Computed values

r2SCAN predicts that (110) cleavage of NbAl₃ (niobium trialuminide) (space group I4/mmm) (D022 structure, cut between atomic planes 1.35 Å apart, with Al outermost on one side and Nb and Al on the other) (remark: r2SCAN probably overstates the clean faces' magnetism) has a decohesion energy without relaxation at a separation of 1.05 Å beyond the equilibrium interplanar spacing of 2.702 J m-2, a decohesion energy without relaxation at a separation of 1.4 Å beyond the equilibrium interplanar spacing of 3.427 J m-2, a decohesion energy without relaxation at a separation of 1.9 Å beyond the equilibrium interplanar spacing of 4.000 J m-2, a decohesion energy without relaxation at a separation of 2.6 Å beyond the equilibrium interplanar spacing of 4.320 J m-2, a decohesion energy without relaxation at a separation of 3.6 Å beyond the equilibrium interplanar spacing of 4.472 J m-2 and an ideal work of separation (rigid, fully separated) of 4.539 J m-2.

r2SCAN gives cleavage through a sheet of Pb on Cu sites in the (111) plane of Cu (space group Fm-3m) (4.52 Pb per nm² or 1 per 4 primitive cells of the plane, neutral cell, cut between atomic planes 2.06 Å apart) a decohesion energy without relaxation at a separation of 0.25 Å beyond the equilibrium interplanar spacing of 0.199 J m-2, a decohesion energy without relaxation at a separation of 0.45 Å beyond the equilibrium interplanar spacing of 0.468 J m-2, a decohesion energy without relaxation at a separation of 0.65 Å beyond the equilibrium interplanar spacing of 0.746 J m-2, a decohesion energy without relaxation at a separation of 0.9 Å beyond the equilibrium interplanar spacing of 1.055 J m-2, a decohesion energy without relaxation at a separation of 1.4 Å beyond the equilibrium interplanar spacing of 1.499 J m-2 and a decohesion energy without relaxation at a separation of 2.2 Å beyond the equilibrium interplanar spacing of 1.823 J m-2.

r2SCAN predicts that cleavage through a sheet of interstitial H in the (111) plane of Rh (space group Fm-3m) (4.0 H per nm² or 1 per 4 primitive cells of the plane, neutral cell, cut between atomic planes 2.19 Å apart) has an ideal work of separation (rigid, fully separated) of 4.120 J m-2.

r2SCAN predicts that cleavage on the (111) plane of C (space group Fd-3m) (cut between atomic planes 1.54 Å apart) has a decohesion energy without relaxation at a separation of 1.4 Å beyond the equilibrium interplanar spacing of 10.407 J m-2, a decohesion energy without relaxation at a separation of 1.9 Å beyond the equilibrium interplanar spacing of 11.069 J m-2, a decohesion energy without relaxation at a separation of 2.6 Å beyond the equilibrium interplanar spacing of 11.347 J m-2, a decohesion energy without relaxation at a separation of 3.6 Å beyond the equilibrium interplanar spacing of 11.427 J m-2 and an ideal work of separation (rigid, fully separated) of 11.427 J m-2.

r2SCAN gives cleavage on the (310) plane of Mo (space group Im-3m) (cut between atomic planes 1.00 Å apart) (remark: r2SCAN probably overstates the clean faces' magnetism) a decohesion energy without relaxation at a separation of 1.4 Å beyond the equilibrium interplanar spacing of 4.597 J m-2, a decohesion energy without relaxation at a separation of 1.9 Å beyond the equilibrium interplanar spacing of 5.705 J m-2, a decohesion energy without relaxation at a separation of 2.6 Å beyond the equilibrium interplanar spacing of 6.609 J m-2, a decohesion energy without relaxation at a separation of 3.6 Å beyond the equilibrium interplanar spacing of 7.157 J m-2 and an ideal work of separation (rigid, fully separated) of 7.414 J m-2.

r2SCAN gives (112̄0) cleavage of Al₂O₃ (aluminum oxide) (space group R3̄c) (corundum-type structure, cut between atomic planes 0.54 Å apart, with O outermost on both sides) a decohesion energy without relaxation at a separation of 0.15 Å beyond the equilibrium interplanar spacing of 0.268 J m-2, a decohesion energy without relaxation at a separation of 0.3 Å beyond the equilibrium interplanar spacing of 0.870 J m-2, a decohesion energy without relaxation at a separation of 0.45 Å beyond the equilibrium interplanar spacing of 1.597 J m-2, a decohesion energy without relaxation at a separation of 0.6 Å beyond the equilibrium interplanar spacing of 2.330 J m-2, a decohesion energy without relaxation at a separation of 0.8 Å beyond the equilibrium interplanar spacing of 3.213 J m-2 and a decohesion energy without relaxation at a separation of 1.05 Å beyond the equilibrium interplanar spacing of 4.095 J m-2.

r2SCAN gives (111) cleavage of CaF₂ (calcium fluoride) (space group Fm3̄m) (fluorite-type structure, cut between atomic planes 1.57 Å apart, with F outermost on both sides) a decohesion energy without relaxation at a separation of 0.15 Å beyond the equilibrium interplanar spacing of 0.057 J m-2, a decohesion energy without relaxation at a separation of 0.3 Å beyond the equilibrium interplanar spacing of 0.176 J m-2, a decohesion energy without relaxation at a separation of 0.36 Å beyond the equilibrium interplanar spacing of 0.228 J m-2, a decohesion energy without relaxation at a separation of 0.45 Å beyond the equilibrium interplanar spacing of 0.309 J m-2, a decohesion energy without relaxation at a separation of 0.6 Å beyond the equilibrium interplanar spacing of 0.435 J m-2 and a decohesion energy without relaxation at a separation of 0.8 Å beyond the equilibrium interplanar spacing of 0.579 J m-2.

r2SCAN gives cleavage fracture on a (111) plane decorated with S_Al substitutional defects in Al (aluminum) (space group Fm3̄m) (3.63 S per nm² or 1 per 4 primitive cells of the plane, neutral cell, cut between atomic planes 2.30 Å apart) a decohesion energy without relaxation at a separation of 0.25 Å beyond the equilibrium interplanar spacing of 0.097 J m-2, a decohesion energy without relaxation at a separation of 0.45 Å beyond the equilibrium interplanar spacing of 0.255 J m-2, a decohesion energy without relaxation at a separation of 0.49 Å beyond the equilibrium interplanar spacing of 0.289 J m-2, a decohesion energy without relaxation at a separation of 0.65 Å beyond the equilibrium interplanar spacing of 0.422 J m-2, a decohesion energy without relaxation at a separation of 0.9 Å beyond the equilibrium interplanar spacing of 0.610 J m-2 and a decohesion energy without relaxation at a separation of 1.4 Å beyond the equilibrium interplanar spacing of 0.885 J m-2.

r2SCAN gives cleavage through a sheet of interstitial H in the (111) plane of Si (space group Fd-3m) (3.9 H per nm² or 1 per 2 primitive cells of the plane, neutral cell, cut between atomic planes 2.36 Å apart) an ideal work of separation (rigid, fully separated) of 1.776 J m-2.

r2SCAN gives (100) cleavage of Ga₂O₃ (gallium(III) oxide) (space group C2/m) (β-gallia-type structure, axes b < c < a, β = 104°, cut between atomic planes 1.83 Å apart, with O outermost on both sides) a decohesion energy without relaxation at a separation of 0.15 Å beyond the equilibrium interplanar spacing of 0.111 J m-2, a decohesion energy without relaxation at a separation of 0.3 Å beyond the equilibrium interplanar spacing of 0.331 J m-2, a decohesion energy without relaxation at a separation of 0.38 Å beyond the equilibrium interplanar spacing of 0.462 J m-2, a decohesion energy without relaxation at a separation of 0.45 Å beyond the equilibrium interplanar spacing of 0.573 J m-2, a decohesion energy without relaxation at a separation of 0.6 Å beyond the equilibrium interplanar spacing of 0.798 J m-2 and a decohesion energy without relaxation at a separation of 0.8 Å beyond the equilibrium interplanar spacing of 1.051 J m-2.

r2SCAN gives (111) cleavage of TiN (titanium nitride) (space group Fm3̄m) (cut between atomic planes 1.22 Å apart, with N outermost on one side and Ti on the other) (remark: r2SCAN probably overstates the clean faces' magnetism) a decohesion energy without relaxation at a separation of 1.05 Å beyond the equilibrium interplanar spacing of 5.639 J m-2, a decohesion energy without relaxation at a separation of 1.4 Å beyond the equilibrium interplanar spacing of 7.394 J m-2, a decohesion energy without relaxation at a separation of 1.9 Å beyond the equilibrium interplanar spacing of 8.795 J m-2, a decohesion energy without relaxation at a separation of 2.6 Å beyond the equilibrium interplanar spacing of 9.703 J m-2, a decohesion energy without relaxation at a separation of 3.6 Å beyond the equilibrium interplanar spacing of 10.150 J m-2 and an ideal work of separation (rigid, fully separated) of 10.546 J m-2.

r2SCAN gives cleavage on the (001) plane of HfO2 (space group P21/c) (baddeleyite structure, axes a < b < c, β = 100°, cut between atomic planes 0.21 Å apart, with O outermost on both sides) a decohesion energy without relaxation at a separation of 0.15 Å beyond the equilibrium interplanar spacing of 0.189 J m-2, a decohesion energy without relaxation at a separation of 0.3 Å beyond the equilibrium interplanar spacing of 0.630 J m-2, a decohesion energy without relaxation at a separation of 0.45 Å beyond the equilibrium interplanar spacing of 1.179 J m-2, a decohesion energy without relaxation at a separation of 0.49 Å beyond the equilibrium interplanar spacing of 1.332 J m-2, a decohesion energy without relaxation at a separation of 0.6 Å beyond the equilibrium interplanar spacing of 1.748 J m-2 and a decohesion energy without relaxation at a separation of 0.8 Å beyond the equilibrium interplanar spacing of 2.452 J m-2.

r2SCAN predicts that (110) cleavage of BN (boron nitride) (space group F4̄3m) (cut between atomic planes 1.28 Å apart, with B and N outermost on both sides) has a decohesion energy without relaxation at a separation of 1.4 Å beyond the equilibrium interplanar spacing of 8.557 J m-2, a decohesion energy without relaxation at a separation of 1.9 Å beyond the equilibrium interplanar spacing of 9.316 J m-2, a decohesion energy without relaxation at a separation of 2.6 Å beyond the equilibrium interplanar spacing of 9.661 J m-2, a decohesion energy without relaxation at a separation of 3.6 Å beyond the equilibrium interplanar spacing of 9.783 J m-2 and an ideal work of separation (rigid, fully separated) of 9.799 J m-2.

r2SCAN gives (112̄0) cleavage of Be (beryllium) (space group P6₃/mmc) (cut between atomic planes 1.13 Å apart) a decohesion energy without relaxation at a separation of 1.05 Å beyond the equilibrium interplanar spacing of 2.915 J m-2, a decohesion energy without relaxation at a separation of 1.4 Å beyond the equilibrium interplanar spacing of 3.589 J m-2, a decohesion energy without relaxation at a separation of 1.9 Å beyond the equilibrium interplanar spacing of 4.071 J m-2, a decohesion energy without relaxation at a separation of 2.6 Å beyond the equilibrium interplanar spacing of 4.332 J m-2, a decohesion energy without relaxation at a separation of 3.6 Å beyond the equilibrium interplanar spacing of 4.458 J m-2 and an ideal work of separation (rigid, fully separated) of 4.517 J m-2.

r2SCAN gives (110) cleavage of NbC (niobium monocarbide) (space group Fm3̄m) (cut between atomic planes 1.58 Å apart, with Nb and C outermost on both sides) (remark: r2SCAN probably overstates the clean faces' magnetism) a decohesion energy without relaxation at a separation of 0.15 Å beyond the equilibrium interplanar spacing of 0.206 J m-2, a decohesion energy without relaxation at a separation of 0.3 Å beyond the equilibrium interplanar spacing of 0.711 J m-2, a decohesion energy without relaxation at a separation of 0.45 Å beyond the equilibrium interplanar spacing of 1.376 J m-2, a decohesion energy without relaxation at a separation of 0.6 Å beyond the equilibrium interplanar spacing of 2.096 J m-2, a decohesion energy without relaxation at a separation of 0.8 Å beyond the equilibrium interplanar spacing of 3.034 J m-2 and a decohesion energy without relaxation at a separation of 1.05 Å beyond the equilibrium interplanar spacing of 4.067 J m-2.

r2SCAN predicts that (111) cleavage of ZnS (zinc sulphide) (space group F4̄3m) (cut between atomic planes 2.34 Å apart, with Zn outermost on one side and S on the other) (remark: may depend on the slab's thickness) has an ideal work of separation (rigid, fully separated) of 3.253 J m-2.

PBEsol predicts that cleavage fracture on a (0001) plane decorated with As_Co substitutional defects in Co (cobalt) (space group P6₃/mmc) (4.78 As per nm² or 1 per 4 primitive cells of the plane, neutral cell, cut between atomic planes 1.98 Å apart) has a decohesion energy without relaxation at a separation of 2.2 Å beyond the equilibrium interplanar spacing of 3.840 J m-2 and an ideal work of separation (rigid, fully separated) of 4.106 J m-2.

r2SCAN predicts that (111) cleavage of TaC (tantalum carbide) (space group Fm3̄m) (cut between atomic planes 1.29 Å apart, with C outermost on one side and Ta on the other) has a decohesion energy without relaxation at a separation of 1.05 Å beyond the equilibrium interplanar spacing of 5.817 J m-2, a decohesion energy without relaxation at a separation of 1.4 Å beyond the equilibrium interplanar spacing of 7.565 J m-2, a decohesion energy without relaxation at a separation of 1.9 Å beyond the equilibrium interplanar spacing of 8.980 J m-2, a decohesion energy without relaxation at a separation of 2.6 Å beyond the equilibrium interplanar spacing of 9.757 J m-2, a decohesion energy without relaxation at a separation of 3.6 Å beyond the equilibrium interplanar spacing of 10.060 J m-2 and an ideal work of separation (rigid, fully separated) of 10.189 J m-2.

r2SCAN gives (100) cleavage of Ru (ruthenium) (space group Fm3̄m) (cut between atomic planes 1.89 Å apart) (remark: r2SCAN probably overstates the clean faces' magnetism) a decohesion energy without relaxation at a separation of 1.4 Å beyond the equilibrium interplanar spacing of 4.742 J m-2, a decohesion energy without relaxation at a separation of 1.9 Å beyond the equilibrium interplanar spacing of 5.732 J m-2, a decohesion energy without relaxation at a separation of 2.6 Å beyond the equilibrium interplanar spacing of 6.390 J m-2, a decohesion energy without relaxation at a separation of 3.6 Å beyond the equilibrium interplanar spacing of 6.687 J m-2 and an ideal work of separation (rigid, fully separated) of 6.771 J m-2.

r2SCAN gives cleavage on the (111) plane of NiAl (space group Pm-3m) (cut between atomic planes 0.83 Å apart, with Ni outermost on one side and Al on the other) a decohesion energy without relaxation at a separation of 0.15 Å beyond the equilibrium interplanar spacing of 0.126 J m-2, a decohesion energy without relaxation at a separation of 0.3 Å beyond the equilibrium interplanar spacing of 0.432 J m-2, a decohesion energy without relaxation at a separation of 0.45 Å beyond the equilibrium interplanar spacing of 0.830 J m-2, a decohesion energy without relaxation at a separation of 0.6 Å beyond the equilibrium interplanar spacing of 1.268 J m-2, a decohesion energy without relaxation at a separation of 0.8 Å beyond the equilibrium interplanar spacing of 1.847 J m-2 and a decohesion energy without relaxation at a separation of 1.05 Å beyond the equilibrium interplanar spacing of 2.511 J m-2.

r2SCAN predicts that (311) cleavage of CoSi₂ (cobalt disilicide) (space group Fm3̄m) (fluorite-type structure, cut between atomic planes 0.40 Å apart, with Co outermost on one side and Si on the other) (remark: may be of another magnetic state; r2SCAN probably overstates the clean faces' magnetism) has a decohesion energy without relaxation at a separation of 0.15 Å beyond the equilibrium interplanar spacing of 0.146 J m-2, a decohesion energy without relaxation at a separation of 0.3 Å beyond the equilibrium interplanar spacing of 0.495 J m-2, a decohesion energy without relaxation at a separation of 0.45 Å beyond the equilibrium interplanar spacing of 0.941 J m-2, a decohesion energy without relaxation at a separation of 0.51 Å beyond the equilibrium interplanar spacing of 1.129 J m-2, a decohesion energy without relaxation at a separation of 0.6 Å beyond the equilibrium interplanar spacing of 1.411 J m-2 and a decohesion energy without relaxation at a separation of 0.8 Å beyond the equilibrium interplanar spacing of 2.008 J m-2.

r2SCAN predicts that (110) cleavage of MgF₂ (magnesium fluoride) (space group P4₂/mnm) (rutile-type structure, cut between atomic planes 0.69 Å apart, with F outermost on both sides) has a decohesion energy without relaxation at a separation of 1.05 Å beyond the equilibrium interplanar spacing of 1.238 J m-2, a decohesion energy without relaxation at a separation of 1.4 Å beyond the equilibrium interplanar spacing of 1.495 J m-2, a decohesion energy without relaxation at a separation of 1.9 Å beyond the equilibrium interplanar spacing of 1.714 J m-2, a decohesion energy without relaxation at a separation of 2.6 Å beyond the equilibrium interplanar spacing of 1.862 J m-2, a decohesion energy without relaxation at a separation of 3.6 Å beyond the equilibrium interplanar spacing of 1.944 J m-2 and an ideal work of separation (rigid, fully separated) of 1.992 J m-2.

r2SCAN gives cleavage on the (001) plane of NiSi (space group Pnma) (MnP-type structure, axes b < a < c, cut between atomic planes 0.93 Å apart, with Si outermost on both sides) a decohesion energy without relaxation at a separation of 0.15 Å beyond the equilibrium interplanar spacing of 0.137 J m-2, a decohesion energy without relaxation at a separation of 0.3 Å beyond the equilibrium interplanar spacing of 0.470 J m-2, a decohesion energy without relaxation at a separation of 0.45 Å beyond the equilibrium interplanar spacing of 0.899 J m-2, a decohesion energy without relaxation at a separation of 0.6 Å beyond the equilibrium interplanar spacing of 1.358 J m-2, a decohesion energy without relaxation at a separation of 0.8 Å beyond the equilibrium interplanar spacing of 1.948 J m-2 and a decohesion energy without relaxation at a separation of 1.05 Å beyond the equilibrium interplanar spacing of 2.588 J m-2.

r2SCAN gives cleavage on the (101) plane of TiSi2 (space group Fddd) (C54 structure, axes b < a < c, cut between atomic planes 1.03 Å apart, with Si outermost on both sides) a decohesion energy without relaxation at a separation of 0.15 Å beyond the equilibrium interplanar spacing of 0.122 J m-2, a decohesion energy without relaxation at a separation of 0.3 Å beyond the equilibrium interplanar spacing of 0.429 J m-2, a decohesion energy without relaxation at a separation of 0.45 Å beyond the equilibrium interplanar spacing of 0.846 J m-2, a decohesion energy without relaxation at a separation of 0.6 Å beyond the equilibrium interplanar spacing of 1.314 J m-2, a decohesion energy without relaxation at a separation of 0.8 Å beyond the equilibrium interplanar spacing of 1.942 J m-2 and a decohesion energy without relaxation at a separation of 1.05 Å beyond the equilibrium interplanar spacing of 2.643 J m-2.

r2SCAN predicts that cleavage on the (110) plane of MgO (space group Fm-3m) (cut between atomic planes 1.48 Å apart, with Mg and O outermost on both sides) has a decohesion energy without relaxation at a separation of 1.05 Å beyond the equilibrium interplanar spacing of 3.070 J m-2, a decohesion energy without relaxation at a separation of 1.4 Å beyond the equilibrium interplanar spacing of 3.892 J m-2, a decohesion energy without relaxation at a separation of 1.9 Å beyond the equilibrium interplanar spacing of 4.621 J m-2, a decohesion energy without relaxation at a separation of 2.6 Å beyond the equilibrium interplanar spacing of 5.100 J m-2, a decohesion energy without relaxation at a separation of 3.6 Å beyond the equilibrium interplanar spacing of 5.321 J m-2 and an ideal work of separation (rigid, fully separated) of 5.388 J m-2.

r2SCAN gives (210) cleavage of RuAl (ruthenium aluminide) (space group Pm3̄m) (cut between atomic planes 0.67 Å apart, with Ru outermost on one side and Al on the other) (remark: r2SCAN probably overstates the clean faces' magnetism) a decohesion energy without relaxation at a separation of 0.15 Å beyond the equilibrium interplanar spacing of 0.147 J m-2, a decohesion energy without relaxation at a separation of 0.3 Å beyond the equilibrium interplanar spacing of 0.508 J m-2, a decohesion energy without relaxation at a separation of 0.45 Å beyond the equilibrium interplanar spacing of 0.987 J m-2, a decohesion energy without relaxation at a separation of 0.6 Å beyond the equilibrium interplanar spacing of 1.518 J m-2, a decohesion energy without relaxation at a separation of 0.8 Å beyond the equilibrium interplanar spacing of 2.213 J m-2 and a decohesion energy without relaxation at a separation of 1.05 Å beyond the equilibrium interplanar spacing of 3.017 J m-2.

r2SCAN predicts that cleavage on the (110) plane of TiAl3 (space group I4/mmm) (D022 structure, cut between atomic planes 1.35 Å apart, with Al outermost on one side and Ti and Al on the other) (remark: r2SCAN probably overstates the clean faces' magnetism) has a decohesion energy without relaxation at a separation of 1.4 Å beyond the equilibrium interplanar spacing of 2.882 J m-2, a decohesion energy without relaxation at a separation of 1.9 Å beyond the equilibrium interplanar spacing of 3.476 J m-2, a decohesion energy without relaxation at a separation of 2.6 Å beyond the equilibrium interplanar spacing of 3.805 J m-2, a decohesion energy without relaxation at a separation of 3.6 Å beyond the equilibrium interplanar spacing of 3.954 J m-2 and an ideal work of separation (rigid, fully separated) of 4.016 J m-2.

r2SCAN gives (111) cleavage of NiSi₂ (nickel disilicide) (space group Fm3̄m) (fluorite-type structure, cut between atomic planes 1.55 Å apart, with Si outermost on both sides) a decohesion energy without relaxation at a separation of 0.15 Å beyond the equilibrium interplanar spacing of 0.145 J m-2, a decohesion energy without relaxation at a separation of 0.3 Å beyond the equilibrium interplanar spacing of 0.462 J m-2, a decohesion energy without relaxation at a separation of 0.39 Å beyond the equilibrium interplanar spacing of 0.682 J m-2, a decohesion energy without relaxation at a separation of 0.45 Å beyond the equilibrium interplanar spacing of 0.827 J m-2, a decohesion energy without relaxation at a separation of 0.6 Å beyond the equilibrium interplanar spacing of 1.164 J m-2 and a decohesion energy without relaxation at a separation of 0.8 Å beyond the equilibrium interplanar spacing of 1.522 J m-2.

r2SCAN gives cleavage on the (100) plane of LiF (space group Fm-3m) (cut between atomic planes 1.99 Å apart, with Li and F outermost on both sides) a decohesion energy without relaxation at a separation of 1.4 Å beyond the equilibrium interplanar spacing of 0.782 J m-2, a decohesion energy without relaxation at a separation of 1.9 Å beyond the equilibrium interplanar spacing of 0.860 J m-2, a decohesion energy without relaxation at a separation of 2.6 Å beyond the equilibrium interplanar spacing of 0.902 J m-2, a decohesion energy without relaxation at a separation of 3.6 Å beyond the equilibrium interplanar spacing of 0.912 J m-2 and an ideal work of separation (rigid, fully separated) of 0.916 J m-2.

r2SCAN predicts that cleavage on the (10-11) plane of SiO2 (space group P3121) (α-quartz structure, a corrugated cut whose sides interlock by 0.76 Å, with O outermost on both sides) (remark: the electronic state may change as the cut opens; this cut was chosen for its relaxed work, and a flat one may break fewer bonds; the indices depend on the axes' setting, which may be turned 180° about c from the usual one) has a decohesion energy without relaxation at a separation of 0.15 Å beyond the equilibrium interplanar spacing of 0.223 J m-2, a decohesion energy without relaxation at a separation of 0.3 Å beyond the equilibrium interplanar spacing of 0.744 J m-2, a decohesion energy without relaxation at a separation of 0.45 Å beyond the equilibrium interplanar spacing of 1.400 J m-2, a decohesion energy without relaxation at a separation of 0.53 Å beyond the equilibrium interplanar spacing of 1.769 J m-2, a decohesion energy without relaxation at a separation of 0.6 Å beyond the equilibrium interplanar spacing of 2.091 J m-2 and a decohesion energy without relaxation at a separation of 0.8 Å beyond the equilibrium interplanar spacing of 2.976 J m-2.

r2SCAN gives (001) cleavage of In (indium) (space group I4/mmm) (body-centred tetragonal structure, cut between atomic planes 2.52 Å apart) (remark: in r2SCAN the structure is unstable, or nearly so, even before it's strained) a decohesion energy without relaxation at a separation of 0.15 Å beyond the equilibrium interplanar spacing of 0.015 J m-2, a decohesion energy without relaxation at a separation of 0.3 Å beyond the equilibrium interplanar spacing of 0.058 J m-2, a decohesion energy without relaxation at a separation of 0.45 Å beyond the equilibrium interplanar spacing of 0.108 J m-2, a decohesion energy without relaxation at a separation of 0.6 Å beyond the equilibrium interplanar spacing of 0.162 J m-2, a decohesion energy without relaxation at a separation of 0.65 Å beyond the equilibrium interplanar spacing of 0.181 J m-2 and a decohesion energy without relaxation at a separation of 0.8 Å beyond the equilibrium interplanar spacing of 0.235 J m-2.

r2SCAN gives (110) cleavage of WSi₂ (tungsten disilicide) (space group I4/mmm) (C11b structure, cut between atomic planes 2.27 Å apart, with W and Si outermost on both sides) a decohesion energy without relaxation at a separation of 1.05 Å beyond the equilibrium interplanar spacing of 3.268 J m-2, a decohesion energy without relaxation at a separation of 1.4 Å beyond the equilibrium interplanar spacing of 4.083 J m-2, a decohesion energy without relaxation at a separation of 1.9 Å beyond the equilibrium interplanar spacing of 4.684 J m-2, a decohesion energy without relaxation at a separation of 2.6 Å beyond the equilibrium interplanar spacing of 4.985 J m-2, a decohesion energy without relaxation at a separation of 3.6 Å beyond the equilibrium interplanar spacing of 5.124 J m-2 and an ideal work of separation (rigid, fully separated) of 5.174 J m-2.